At the GW (G0W0 from HSE06) level, Cd<sub>3</sub>Mg<sub>3</sub>Se<sub>5</sub>Te (No. 156) shows a theoretical E<sub>g</sub> of 2.38 eV.